DFT results

[B2GP-PLYP-D3(BJ)//ωB97X-D3(BJ)] gas-phase dissociative electron attachment e⁻ + InMe2(vinyl) → InMe(vinyl)⁻ + CH3 (remark: not checked against measurements): thermochemical threshold at 0 K = 1.26 eV
[r²SCAN-D4//ωB97X-D3(BJ)] the gas-phase dissociative electron attachment e⁻ + CH2FCH2 → C2H3F + H⁻, parent molecule: 2-fluoroethyl radical (remark: not checked against measurements): thermochemical threshold at 0 K = 0.87 eV
[B2GP-PLYP-D3(BJ)//ωB97X-D3(BJ)] the gas-phase dissociative electron attachment e⁻ + AlCl3(AsH3) → AlCl2(AsH3)⁻ (as loosely held pieces) + Cl (remark: not checked against measurements): thermochemical threshold at 0 K = 3.20 eV
[B2GP-PLYP-D3(BJ)//ωB97X-D3(BJ)] dissociative (e,2e) reaction of gas-phase CHFClBr leading to neutral CHFBr and the Cl⁺ ion (remark: this method's mean absolute error is over its lab check's limit): thermochemical threshold at 0 K = 16.22 eV
[ωB97M-V//ωB97X-D3(BJ)] the gas-phase dissociative electron attachment e⁻ + BCl2(StBu) → BCl(StBu) + Cl⁻ (remark: not checked against measurements): thermochemical threshold at 0 K = 1.43 eV
[B2GP-PLYP-D3(BJ)//ωB97X-D3(BJ)] electron-impact dissociative attachment of HfH2F gas forming HfHF and H⁻ (remark: not checked against measurements; a structure keeps a stray imaginary mode): thermochemical threshold at 0 K = 2.69 eV
[r²SCAN-D4//ωB97X-D3(BJ)] gas-phase dissociative ionization e⁻ + AcOMe → CH3OCO⁺ + CH3 + 2 e⁻, parent molecule: methyl acetate: thermochemical threshold at 0 K = 11.21 eV
[ωB97M-V//ωB97X-D3(BJ)] dissociative electron capture by gaseous SnF(OH)2 to give Sn(OH)2⁻ and atomic fluorine (remark: not checked against measurements): thermochemical threshold at 0 K = 2.36 eV